Calculated properties

1. CaSc2O4 (Fd-3m): AM05 direction-averaged hole mass m_h (harmonic mean) 1.543 mₑ